Computed values

## Zr-N bond breaking by aqueous HF etchant on surface-oxidized Zr nitride (surface cluster model Zr(OH)3-NHZr(OH)3), pathway with the entering group first bound to the metal, at 1 M etchant with 3 more explicit waters
PBE0-D3(BJ)/SMD//B3LYP-D4 results
remark: this method missed its lab check; rough, as its top isn't a saddle; the metal has fewer neighbors than in many solids, so may react far more easily than its film; the metal may hold too few waters; ωB97M-V's barriers on metals are below measured ones; forms with a further bridge, which can be much lower, were left out
overall free-energy barrier ΔG‡ (25 °C, largest climb from the reactants or any earlier minimum): 44.4 kJ mol⁻¹
log10 of the Eyring rate constant per bond (s⁻¹) at 25 °C and 1 M etchant: 5.0

## breaking of the Si-N bond by HF2⁻(aq) in SiN_x modeled as the cluster SiF3-N(SiH3)2, 1 M etchant, 3 more waters treated explicitly, associative channel, distinct from the lowest-lying path found
ωB97M-V/C-PCM//B3LYP-D4 results
remark: this method missed its lab check; rough, as a constrained structure stands in for a saddle; ωB97M-V's Si-N barriers are far below those from measured etch rates
overall free-energy barrier ΔG‡ (25 °C, largest climb from the reactants or any earlier minimum): 36.7 kJ mol⁻¹

## Si-O bond-breaking step in wet etching of low-k SiCOH (modeled by the Si(CH3)3-OSiH3 cluster) by aqueous H2F3⁻, reactants plus 3 explicit H2O, etchant conc. 1 M, direct non-adduct route
PBE0-D3(BJ)/SMD//B3LYP-D4 results
remark: this method missed its lab check
overall free-energy barrier ΔG‡ (25 °C, largest climb from the reactants or any earlier minimum): 89.5 kJ mol⁻¹
log10 of the Eyring rate constant per bond (s⁻¹) at 25 °C and 1 M etchant: -2.9

## aqueous cleavage of the Si-H bond of Si(OSiH3)3-H (a cluster model of silicon's native oxide) by HO2⁻ (keeping its O-O bond), 3 additional explicit H₂O, etchant at 1 mol L⁻¹, associative reaction path
r2SCAN-D4/SMD//B3LYP-D4 results
remark: this method missed its lab check
overall free-energy barrier ΔG‡ (25 °C, largest climb from the reactants or any earlier minimum): 36.1 kJ mol⁻¹
log10 of the Eyring rate constant per bond (s⁻¹) at 25 °C and 1 M etchant: 6.5